First-principles data

According to DFT (PBEsol), MAX-phase Nb2CGe has an energy of formation of -0.6 eV per atom.